First-principles data

crystal, symmetry, system, method, substitution energy E_sub [eV]
tetragonal rutile tin dioxide, -, "substitutional Ru impurity at the Sn site, 1 of 8 replaced", DFT-PBEsol, 2.64
delafossite PdCoO2, R-3m, "As substituting for O, 1 in 14", hybrid DFT (HSE06), 5.53
Al4HfZr2C6, R3m, "In substituting for Al (site 2 of 4), 1 in 16", DFT (r2SCAN), 2.27
AgAu7In2Sb2, I4/mmm, "substitutional P impurity at the Sb site, 1 of 4 replaced", DFT (r2SCAN), 0.95